## a-SiO2 with CH3 bonded to surface Si at 4.1 groups/nm², O atom (in OH; bonded to H, and to Si of the surface; donating an H bond to O) of reacted H2O2 (split into OH (on Si) and CH4O (with CH3 from the slab, with no bond to the surface)), coverage 0.69 per nm²
r²SCAN ΔSCF on r²SCAN+rVV10 geometries results
remark: not checked against measurements; one small patch, and a learned potential made the glass; other products may be lower
O 1s core-level shift with respect to O bound to H and another O in gaseous H2O2: -3.90 eV
initial-state part of the O 1s shift (relative to O bonded to H and O in gaseous H2O2): -2.43 eV
final-state (screening) part of the O 1s shift (relative to O bonded to H and O in gaseous H2O2): -1.47 eV

## a-InGaZnO4 (cooling rate 3 K/ps), In atom (bonded to 6 O; 3.84 Å from the defect) at an O vacancy holding two H (charge 0; as two H on metals; the missing O was bonded to 2 In and 1 Ga; nearest metals Ga at 1.9 Å, In at 2.0 Å, In at 2.5 Å, Zn at 3.1 Å and Ga at 3.4 Å)
HSE06 on r²SCAN geometries results
remark: such values missed their lab check, which had only other elements; a learned potential made the glass
¹¹⁵In NQCC (C_Q): 167 MHz